Formula & Space group & System & Theory & Conduction band minimum below the vacuum level [eV] \\
\hline
ZrHf$_{2}$S$_{6}$ & C2/m & free-standing 2D crystal, 2 layers & HSE06@PBE & 4.87 \\